Simulation summary

[PBEsol] CsBr2 in C2/m, no. 12 (remark: without LO-TO splitting): highest phonon wavenumber at q = 0 (without LO–TO splitting) = 222 cm-1
[r2SCAN] LaAgSeTe in R-3m, no. 166: hole effective mass (harmonic mean over directions) = 0.765 m_0
[PBEsol] Au3TaSe2Te2 in Cmm2, no. 35 (remark: without LO-TO splitting): highest phonon wavenumber at q = 0 (without LO–TO splitting) = 243 cm-1
[HSE06] CaAu2 in Imma, no. 74: calculated band-gap energy = 0.00 eV